{"compound": "Y2GeO5", "space_group": "C2/c", "system": "temperature: 300", "method": "r²SCAN", "κph ∥ c (300 K, BTE, r2SCAN) [W/mK]": 3.05, "lattice thermal conductivity enhancement on isotopic purification at 300 K (r2SCAN) [%]": 0.17}
{"compound": "ZrSnO4", "space_group": "P2/c", "system": "temperature: 300, grain: 20", "method": "r²SCAN", "κph ∥ c (300 K, BTE, r2SCAN) [W/mK]": 13.16}
{"compound": "NaSbI4", "space_group": "P2/c", "system": "temperature: 300", "method": "r2SCAN+rVV10", "κph ∥ c (300 K, BTE, r2SCAN) [W/mK]": 0.85}
{"compound": "Zn2MoO4(SO3)", "space_group": "P21, no. 4", "system": "temperature: 300", "method": "r²SCAN", "κph ∥ c (300 K, BTE, r2SCAN) [W/mK]": 1.16}
{"compound": "AgCd2BS4", "space_group": "Pmn21, no. 31", "system": "temperature: 300", "method": "r²SCAN", "κph ∥ c (300 K, BTE, r2SCAN) [W/mK]": 1.51}
{"compound": "Cd4TeS3", "space_group": "I-42m, no. 121", "system": "temperature: 300", "method": "r2SCAN+rVV10", "κph ∥ c (300 K, BTE, r2SCAN) [W/mK]": 4.17}
{"compound": "Mg2HgTe3", "space_group": "Imm2, no. 44", "system": "temperature: 300", "method": "r²SCAN", "κph ∥ c (300 K, BTE, r2SCAN) [W/mK]": 1.65}
{"compound": "Cd2ZnTe3", "space_group": "Imm2", "system": "temperature: 300", "method": "r2SCAN+rVV10", "κph ∥ c (300 K, BTE, r2SCAN) [W/mK]": 4.51}
{"compound": "Al2Te2Se", "space_group": "Cc", "system": "temperature: 300", "method": "r2SCAN+rVV10", "κph ∥ c (300 K, BTE, r2SCAN) [W/mK]": 4.99}
{"compound": "PaCF", "space_group": "R-3m", "system": "temperature: 300", "method": "r²SCAN", "κph ∥ c (300 K, BTE, r2SCAN) [W/mK]": 4.50}
{"compound": "CuGaSeS", "space_group": "Cc, no. 9", "system": "temperature: 300", "method": "r²SCAN", "κph ∥ c (300 K, BTE, r2SCAN) [W/mK]": 8.22}
{"compound": "HgZn2Te3", "space_group": "Imm2, no. 44", "system": "temperature: 300", "method": "r²SCAN", "κph ∥ c (300 K, BTE, r2SCAN) [W/mK]": 2.09}
{"compound": "GaAl2N3", "space_group": "Cmc21, no. 36", "system": "temperature: 300", "method": "r²SCAN", "κph ∥ c (300 K, BTE, r2SCAN) [W/mK]": 118.82}
{"compound": "lanthanum zirconate pyrochlore", "system": "temperature: 300", "method": "r²SCAN", "κph ∥ c (300 K, BTE, r2SCAN) [W/mK]": 2.32, "expt.": "thermal conductivity = 1.55 W/(m K) (pyrochlore, approximate, at elevated temperature up to about 800 C)"}
{"compound": "CuMg2InSe4", "space_group": "I-42m", "system": "temperature: 300", "method": "r2SCAN+rVV10", "κph ∥ c (300 K, BTE, r2SCAN) [W/mK]": 5.77}
{"compound": "NaBO2", "space_group": "R-3c", "system": "temperature: 300", "method": "r²SCAN", "κph ∥ c (300 K, BTE, r2SCAN) [W/mK]": 1.12}